{"compound": "Sr4Ni", "space_group": "Pm-3m", "method": "DFT (r2SCAN)", "interband ε2 at 0.5 eV": 26, "interband ε2 at 0.75 eV": 39, "interband ε2 at 1 eV": 29, "interband ε2 at 1.25 eV": 22, "interband ε2 at 1.5 eV": 17, "interband ε2 at 2 eV": 9.0}
{"compound": "Y6Sb2AsSe3", "space_group": "C2/m", "method": "r²SCAN+rVV10", "interband ε2 at 0.5 eV": 30, "interband ε2 at 0.75 eV": 8.1, "interband ε2 at 1 eV": 3.4, "interband ε2 at 1.25 eV": 2.0, "interband ε2 at 1.5 eV": 1.9, "interband ε2 at 2 eV": 3.6}
{"compound": "LaMgGa2", "space_group": "Pnma", "method": "DFT (r2SCAN)", "interband ε2 at 3 eV": 13, "interband ε2 at 5 eV": 9.3}
{"compound": "Y2AgZn4Al3", "space_group": "P-4m2", "method": "DFT (r2SCAN)", "interband ε2 at 0.5 eV": 67, "interband ε2 at 0.75 eV": 31, "interband ε2 at 1 eV": 23, "interband ε2 at 1.25 eV": 21, "interband ε2 at 1.5 eV": 20, "interband ε2 at 2 eV": 17}
{"compound": "SrZn2Ge2", "space_group": "I4/mmm", "method": "DFT (r2SCAN)", "interband ε2 at 3 eV": 20, "interband ε2 at 5 eV": 7.3}
{"compound": "CoSi2", "space_group": "Cmce", "method": "DFT (r2SCAN)", "interband ε2 at 3 eV": 12, "interband ε2 at 5 eV": 16}
{"compound": "TaPt5Zn4", "space_group": "P4/mmm", "method": "DFT (r2SCAN)", "interband ε2 at 0.5 eV": 57, "interband ε2 at 0.75 eV": 40, "interband ε2 at 1 eV": 39, "interband ε2 at 1.25 eV": 36, "interband ε2 at 1.5 eV": 23, "interband ε2 at 2 eV": 18}
{"compound": "RuRh6Zn", "space_group": "P4/mmm", "method": "DFT (r2SCAN)", "interband ε2 at 3 eV": 18, "interband ε2 at 5 eV": 5.0}